At the harmonic transition-state theory on optB88-vdW//rev-vdW-DF2 level, the elementary step cyclo[CH(O)CHCHCHCH]* + O* -> cyclo[CCH(O)CHCHCH]* + OH* on the Rh(211) surface (remark: the same calculation in rev-vdW-DF2 missed its lab check on barriers) shows a common logarithm of the rate constant of the forward reaction in s⁻¹ per site, at 200 °C and unit coverages of -1.3, a common logarithm of the rate constant of the forward reaction in s⁻¹ per site, at 300 °C and unit coverages of 1.2, a common logarithm of the rate constant of the forward reaction in s⁻¹ per site, at 400 °C and unit coverages of 2.9 and a log10 of the reverse reaction rate per site in s⁻¹ at unit coverages and 300 °C of 1.1. According to r²SCAN+rVV10//rev-vdW-DF2, CH2CH2I/Mo(110) (remark: the same calculation in rev-vdW-DF2 missed its lab check; some starts fell apart, so it may be short-lived) has a formation energy w.r.t. CH4(g) + HI(g) + H2(g) of 0.93 eV. According to r²SCAN on r²SCAN+rVV10 geometries, a surface Ge atom (bonded to 3 Ge, and to Mo of the adsorbate; level with the adsorbate-free surface's top heavy atom) beside the adsorbed product of the step Ge-H* + MoO2Cl2 → Ge-MoO2Cl* + HCl on Ge(100)-(2×1), with one H on each dimer atom (coverage 0.78 per nm²) (remark: the product may have lower forms) has a Bader atomic charge q(Ge) in the electronic ground state of -0.17 e and a QTAIM charge of Ge in the presence of the core hole, including the hole's charge of -0.49 e. According to B2GP-PLYP-D3(BJ)//ωB97X-D3(BJ), the electron-attachment-induced fragmentation of vapor-phase SeBr(NH2) into Se(NH2)⁻ and neutral Br (remark: not checked against measurements) has a thermodynamic energy threshold E_thr at 0 K of 0.74 eV. According to r²SCAN+rVV10, the band of the scissor of CH2 bonded to C and N (mixed with the antisymmetric deformation of CH3 bonded to N; the higher in wavenumber of 2 such; 2 modes per cell) at the reacting site after the step O-H* + Hf(NEtMe)4 → O-Hf(NEtMe)3* + HNEtMe on amorphous SiO2 surface with 4.1 OH groups per nm² (cell area 1.5 nm²) (remark: such values missed their lab check in r2SCAN+rVV10; one small patch, and a learned potential made the glass; the product may have lower forms) has a harmonic vibrational frequency (intensity-weighted average) of 1509 1/cm and a harmonic frequency with H replaced by D of 1109 1/cm. At the scalar-relativistic CCSD(T) level, an isolated neutral B–Cs atom pair (different orbitals for different spins, lowest state found) (remark: unlike r2SCAN's) shows a twice the total spin projection (2S_z) at 0.6 Å of 0.00. According to HSE06 + Boltzmann transport with a constant mean free path, NiSb3 [Im-3] (crystal structure from r2SCAN) (remark: not checked against measurements) has a transverse Lorentz-force magnetoresistance Δρ/ρ (mean over three axes, B × MFP = 100 T nm) of 3.5 %, a transverse Lorentz-force magnetoresistance Δρ/ρ (mean over three axes, B × MFP = 1000 T nm) of 47 %, a longitudinal orbital MR ratio [ρ(B) − ρ(0)]/ρ(0) at Bℓ = 100 T nm, three-axis mean of 1.4 % and a longitudinal orbital MR ratio [ρ(B) − ρ(0)]/ρ(0) at Bℓ = 1000 T nm, three-axis mean of 16 %. At the LAK on r²SCAN geometries level, a Ga atom (neighbours O at 1.87, 1.89 and 1.89 Å; nearest metal Zn at 3.07 Å; 1.91 Å from the defect) with the most spin in its sphere at an O vacancy holding one H (charge 0; as H on metal; the missing O was bonded to 2 Ga and 1 Zn; nearest metals Ga at 1.9 Å, Ga at 1.9 Å, Zn at 2.0 Å, Ga at 3.6 Å and Ga at 3.6 Å) in amorphous Ga-Zn oxide (Ga:Zn = 1:1) (remark: a learned potential made the glass; it may ionize in a larger cell; this form is never the stable one in HSE06) shows an atomic s spin population ρs in the PAW sphere of 0.182 electrons, a p-electron spin moment of the atom within its PAW sphere of 0.109 electrons and a d-orbital spin population in the atom's PAW sphere of -0.001 electrons. According to ωB97X-D3(BJ), gaseous SiMe2Ph⁺ (singlet, cation of: dimethyl(phenyl)silicon) has a ZPE of 4.523 eV. According to optB88-vdW//rev-vdW-DF2, the reaction SiHN(CH3)2* → N(CH3)2* + SiH* on Si-terminated PtSi(011) (axes b < a < c) (remark: the same calculation in rev-vdW-DF2 missed its lab check) has an Ea from the adsorbed reactant of 0.52 eV. According to LAK with a full core hole on r²SCAN geometries, an O atom (neighbours Ga at 1.87 Å (which has 4 O), Zn at 2.09 Å (3 O), In at 2.09 Å (6 O); 3.26 Å from the defect) at an O vacancy (charge 0; the missing O was bonded to 2 Ga and 1 Zn; nearest metals Ga at 2.3 Å, Zn at 2.7 Å, Ga at 3.1 Å, Ga at 3.2 Å and Zn at 3.5 Å) in amorphous form of InGaZnO4 (remark: such values missed their lab check; a learned potential made the glass; includes a lasting rearrangement of the glass) has an oxygen K-edge absorption threshold shift ΔE relative to the same atom in the absence of the defect of -0.84 eV and a change in oxygen K-edge X-ray absorption centroid energy from that of the same atom without the defect of -0.05 eV. According to HSE06 on r²SCAN geometries, a Zn atom (bonded to 4 O; to 5 O without the defect; 3.58 Å from the defect) at interstitial H (charge +1; as a hydroxyl; nearest metals Zn at 2.4 Å, In at 2.7 Å, Ga at 2.8 Å, In at 2.8 Å and Zn at 3.0 Å) in amorphous indium gallium zinc oxide with an atomic ratio of In:Ga:Zn = 5:1:3 (remark: such values missed their lab check; a learned potential made the glass) has a C_Q (e²qQ/h) of ⁶⁷Zn of 15.7 MHz.